Computed values

Task: estimate the HSE06 hybrid DFT result for trigonal LaCaNaBr6 (P3).
Answer: calculated band gap 5.05 eV